DFT results

With LDA, we obtain for Ge$_{2}$Sn$_{2}$STe$_{3}$ [No. 123] (remark: doubtful: it includes the strain energy of another functional's geometry) a formation energy of -0.16 eV atom⁻¹.
With PET-OMAD-S (machine-learned potential), we obtain for Cu$_{3}$In$_{2}$ [No. 64] a formation energy of 0.02 eV atom⁻¹.
With r2SCAN, we obtain for Y$_{4}$Ir$_{7}$Ge$_{6}$ [No. 229] a bulk modulus of 171 GPa.
With EAM (force field), we obtain for MoPt$_{5}$Cu$_{4}$ [No. 123] a bulk modulus of 194 GPa.
Calculations on TiTa$_{4}$Cr$_{5}$ [No. 123] with PBEsol yield a bulk modulus of 222 GPa.
With AM05, we obtain for Fe$_{3}$Ir$_{4}$Si [No. 139] a computed energy gap of 0.00 eV.
Calculations on Se$_{7}$O$_{6}$F$_{30}$ [No. 148] with r2SCAN+rVV10 yield an atomic volume of 12.1 A^3/atom.
Calculations on CrCu$_{5}$ [No. 123] with MACE-MPA-0 (machine-learned potential) (remark: not the ground state) yield a formation energy of 0.13 eV atom⁻¹.